Formula & Space group & System & lab value & Theory & Remark & Result \\
\hline
Pb2SnGeCl8 & P2/m & - & - & DFT (PBEsol) & - & calculated VBM–CBM gap 2.4 eV \\
GeSiO4 & C2 & - & - & hybrid DFT (HSE06) & - & calculated VBM–CBM gap 6.0 eV \\
NbWSi4 & Cmmm & - & - & SevenNet-0 (machine-learned potential) & - & bulk modulus B 207 GPa \\
In3Sb3SeTe4S4 & Cm & - & - & DFT (PBE) & doubtful: it includes the strain energy of another functional's geometry & alloy formation enthalpy from the Cm parent compounds In3Sb3SeTe8 and In3Sb3SeS8 16.42 meV atom⁻¹ \\
Y2ScInN4 & I4/mmm & - & - & DFT (PBE) & - & calculated widest gap in the density of states around E_F 0.486 eV; calculated energy gap between occupied and unoccupied states 0.486 eV \\
lithium iron nitride & C2/c & neutral antisite Li on the Fe sublattice (LiFe), supercell size: 24 atoms & - & DFT (PBEsol) & - & average displacement of first-nearest-neighbor atoms away from the defect site 0.089 angstrom; maximum atomic displacement in the host lattice 0.117 angstrom \\
α-germanium telluride(11-20) surface & - & d_slab = 8.4 Å & GeTe (R3m): electron affinity = 4.2 eV (2e+20 carriers per cm³, from Al-Al2O3-GeTe junction, tunnelling) & DFT (PBE) & - & conduction band minimum below the vacuum level 4.1 eV \\
V3Mn3Sn2 & P-6m2 & - & - & PET-OMat-S (machine-learned potential) & - & G_VRH 52.60 GPa; VRH-averaged elastic modulus E 135.3 GPa; elastic stiffness c11 162.7 GPa; elastic stiffness c12 77.99 GPa; elastic stiffness c13 60.34 GPa; elastic stiffness c33 231.9 GPa \\
TaPtS4 & - & two-dimensional structure & - & PET-OMAD-S (machine-learned potential) & - & highest Γ-point phonon frequency of the simulation cell 342.1 cm^-1 \\
CsTlClI(110) surface & P4mm & d_slab = 7.0 Å & - & DFT (PBEsol) & - & conduction band minimum below the vacuum level 1.6 eV \\
Mo4S3TeSe4 & Pm & - & - & GLLB-SC & - & orientationally averaged effective hole mass (harmonic average) 1.149 m0 \\
InCu3O2 & R-3m & - & - & PBE+D3 & doubtful: it includes the strain energy of another functional's geometry & formation energy per atom -0.4 eV atom⁻¹ \\
aluminum chloride & C2/m & two-dimensional structure, thickness of 3 layers & - & PBE+D4 & - & conduction band minimum below the vacuum level 2.7 eV \\
SnPtS4 & C2/m & sheet, 2 layers & - & rev-vdW-DF2 & - & ⟨d_NN⟩ 2.436 angstrom; geometric thickness (center to center of the outermost atoms) 8.399 angstrom; average interlayer spacing 5.569 angstrom \\
Ga4AlP2As3 & Cm & - & - & DFT-LDA & - & orientationally averaged effective hole mass (harmonic average) 0.167 m0 \\
GaIn2B5N8 & Pm & - & - & DFT (PBEsol) & - & density 5.228 g/cm^3; ⟨d_NN⟩ 1.610 angstrom; lattice constant a 5.230 angstrom; unit cell dimension b 2.740 angstrom; lattice parameter c 10.47 angstrom; ∠(a, c) of the conventional cell 99.84 deg \\
LiPd & P-6m2 & neutral Li vacancy, 36-atom cell & - & DFT (PBE) & - & DOS within ~0.4 eV of E_F 0.317 states/eV per atom \\
ZrAsBr & P3m1 & - & - & DFT (r2SCAN) & doubtful: it includes the strain energy of another functional's geometry & formation energy per atom -1.2 eV atom⁻¹ \\
nickeline (nickel arsenide) & - & neutral vacancy on the Ni sublattice (VNi), supercell size: 32 atoms & - & DFT (PBE) & - & DOS within ~0.4 eV of E_F 0.588 states/eV per atom \\
Pd & Fm-3m & (001) surface, 9.7 Å film & - & DFT (PBE) & - & DOS within ~0.2 eV of E_F 2.063 states/eV per atom \\
tetragonal cesium perrhenate & I4_1/amd & - & CsReO4 (Pnma): formation enthalpy = -1076 kJ/mol (298 K) & DFT (r2SCAN) & - & formation energy per atom -2.0 eV atom⁻¹ \\
GeBrI & P3m1 & two-dimensional structure, thickness of 2 layers & - & LDA+SOC & - & calculated VBM–CBM gap 1.7 eV \\
Ge5Si & Cm & neutral vacancy on the Ge sublattice (VGe) (next to 2 Ge and 2 Si), supercell size: 30 atoms & - & DFT-LDA & doubtful & total spin moment m_s of the cell 0.017 Bohr magnetons \\
ilmenite-type zinc metagermanate(11-20) surface & R-3 & d_slab = 5.0 Å & - & DFT (PBEsol) & - & E_vac − E_VBM 7.1 eV \\